DFT results

According to r2SCAN+rVV10, the reaction [C4H10O3P]* + Mo(CO)6 → [C4H10O3P]Mo(CO)5* + CO at a full inhibitor layer of butylphosphonic acid (bound by BuPO3H2 + OH* → PC4H10O3* + H2O; 3.4 per nm²), less one molecule per cell, on amorphous SiO2 with 4.1 OH/nm² (slab cell with a surface area of 1.45 nm²) (remark: not checked against measurements; an unconfirmed saddle; one patch of a glass that a learned potential made; the slab has a lower form) has a ΔE‡ relative to the separated reactants of 0.40 eV and an activation barrier from the adsorbed state of 1.25 eV.